First-principles data

With r2SCAN, we obtain for a Zn atom (bonded to 4 O; 3.48 Å from the defect) at an O vacancy holding two H (charge 0; as two H on metals; the missing O was bonded to 2 In and 1 Ga; nearest metals Ga at 1.9 Å, In at 2.0 Å, In at 2.5 Å, Zn at 3.1 Å and Ga at 3.4 Å) in a-InGaZnO4 (cooling rate 3 K/ps) (remark: such values missed their lab check; a learned potential made the glass; the sign means little, as η is near 1) a QCC C_Q for Zn-67 of -20.9 MHz and an electric field gradient asymmetry parameter of 0.95.